Boltzmann equation in r2SCAN run on CrGeO4 (I4_1md), temperature: 900 finished: average frequency-normalised phonon linewidth at 900 K (Boltzmann transport, r2SCAN) = 3.71 %, fractional contribution of intermode tunnelling to κph at T = 900 K from the phonon Boltzmann equation in r2SCAN = 11.49 %